monoclinic La3NTe3 (space group No. 12), oxygen atom occupying a nitrogen lattice site, 1 in 4
functional: PBEsol
substitution energy E_sub: -2.6 eV

tetragonal MgGa2SnAs4 (space group No. 121), mercury atom occupying a gallium lattice site, 1 in 10
functional: SCAN
remark: doubtful: it includes the strain energy of another functional's geometry
substitution energy E_sub: 1.4 eV

A15 Mo3Ir, cerium atom occupying a molybdenum lattice site, 1 in 24
functional: PBEsol
substitution energy E_sub: 1.1 eV

Nb3Ir (space group Pm-3n), Hf substituting for Ir, 1 in 8
functional: r2SCAN
remark: doubtful
substitution energy E_sub: 2.5 eV

orthorhombic La4Pt3Ag (space group No. 25), magnesium atom occupying a silver lattice site, 1 in 4
functional: r2SCAN+D3(BJ)-ATM
remark: doubtful: it includes the strain energy of another functional's geometry
substitution energy E_sub: 0.8 eV

orthorhombic BaPd2PSb (space group No. 69), selenium atom occupying a phosphorus lattice site, 1 in 6
functional: r2SCAN
substitution energy E_sub: -0.5 eV

scheelite-type calcium molybdate (space group No. 88), lead atom occupying a molybdenum lattice site, 1 in 8
functional: SCAN+rVV10
remark: doubtful: it includes the strain energy of another functional's geometry
substitution energy E_sub: 10.0 eV

trigonal Al2BP2As (space group No. 156), antimony atom occupying a phosphorus lattice site (next to 1 B), 1 in 18
functional: rSCAN
remark: doubtful: it includes the strain energy of another functional's geometry
substitution energy E_sub: 2.3 eV

Hf2CSe (space group R3m), Zr substituting for Hf (site 1 of 2), 1 in 14
functional: SevenNet-0 (machine-learned potential)
substitution energy E_sub: 0.0 eV

hexagonal LaNi6Si4 (space group No. 187), indium atom occupying a silicon lattice site (9-fold site), 1 in 12
functional: r2SCAN
substitution energy E_sub: 1.8 eV

tetragonal YSc3Cu4 (space group No. 123), hafnium atom occupying a scandium lattice site (site 1 of 3), 1 in 12
functional: LDA
remark: doubtful: it includes the strain energy of another functional's geometry
substitution energy E_sub: 0.3 eV

Cr4AlB6 MAB phase, germanium atom occupying an aluminum lattice site, 1 in 4
functional: r2SCAN+rVV10
substitution energy E_sub: 1.6 eV

orthorhombic Sr2AgCu3As4 (space group No. 21), lithium atom occupying a copper lattice site (4-fold site), 1 in 9
functional: r2SCAN+D3(BJ)
substitution energy E_sub: -1.3 eV

Zr2S3Se, P substituting for S (site 1 of 3) in a sheet, 1 in 18
functional: r2SCAN
remark: doubtful
substitution energy E_sub: 2.9 eV

triclinic PdNF (space group No. 2), oxygen atom occupying a fluorine lattice site, 1 in 12
functional: r2SCAN
substitution energy E_sub: 2.1 eV

tetragonal TaCo2Cu (space group No. 123), zirconium atom occupying a tantalum lattice site, 1 in 8
functional: r2SCAN
substitution energy E_sub: -0.2 eV

monoclinic NiBiF5 (space group No. 15), sulfur atom occupying a fluorine lattice site (site 1 of 3), 1 in 20
functional: r2SCAN
remark: not the ground state
substitution energy E_sub: 4.4 eV

monoclinic WAlO4 (space group No. 12), arsenic atom occupying an oxygen lattice site (site 3 of 3), 1 in 24
functional: HSE06
substitution energy E_sub: 9.7 eV

orthorhombic LaPd2Ge (space group No. 62), cadmium atom occupying a palladium lattice site, 1 in 16
functional: r2SCAN
substitution energy E_sub: 1.4 eV

monoclinic Y2VO5 (space group No. 15), indium atom occupying a vanadium lattice site, 1 in 4
functional: HSE06
substitution energy E_sub: 4.0 eV

trigonal HfSn3S3Se5 (space group No. 156), arsenic atom occupying a sulfur lattice site (site 3 of 3), 1 in 9
functional: rVV10
substitution energy E_sub: 1.6 eV

YVO4 (space group I41/amd), Nb substituting for Y, 1 in 6
functional: vdW-DF2
remark: doubtful: it includes the strain energy of another functional's geometry
substitution energy E_sub: 5.5 eV

orthorhombic ZnCrNiO4 (space group No. 74), fluorine atom occupying an oxygen lattice site (next to 1 Cr, 2 Ni and 1 Zn), 1 in 16
functional: r2SCAN
substitution energy E_sub: -1.3 eV

A15 V3Au, yttrium atom occupying a gold lattice site, 1 in 8
functional: PBEsol
substitution energy E_sub: 2.8 eV

tetragonal InSn3 (space group No. 139), germanium atom occupying an indium lattice site, 1 in 8
functional: MACE-MPA-0 (machine-learned potential)
remark: doubtful: it relaxed to a cell whose proportions differ from the given one's by over 8%
substitution energy E_sub: 0.4 eV

PdSeO3 (palladium selenite), phosphorus atom occupying an oxygen lattice site (3-fold site) in a sheet, 1 in 18
functional: vdW-DF-C09
remark: doubtful: it includes the strain energy of another functional's geometry
substitution energy E_sub: 0.3 eV

monoclinic Pb3SSeTe (space group No. 12), phosphorus atom occupying a sulfur lattice site, 1 in 6
functional: r2SCAN
substitution energy E_sub: 1.9 eV

rhombohedral Y4RuCu2Zn (space group No. 166), cobalt atom occupying a copper lattice site, 1 in 8
functional: PBEsol
substitution energy E_sub: 0.3 eV

orthorhombic Ga6Al2As7Sb (space group No. 25), selenium atom occupying an arsenic lattice site (site 3 of 4), 1 in 14
functional: LDA
remark: doubtful: it includes the strain energy of another functional's geometry
substitution energy E_sub: 0.4 eV

monoclinic SnGe6Si9 (space group No. 6), phosphorus atom occupying a silicon lattice site (site 1 of 9), 1 in 18
functional: r2SCAN+SOC
substitution energy E_sub: 0.4 eV

tetragonal KC (space group No. 142), phosphorus atom occupying a carbon lattice site, 1 in 16
functional: PBEsol
substitution energy E_sub: 0.5 eV

rhombohedral Pd3Tl2Se2 (space group No. 166), tellurium atom occupying a selenium lattice site, 1 in 8
functional: MS-B86bl
remark: doubtful: it includes the strain energy of another functional's geometry
substitution energy E_sub: 0.1 eV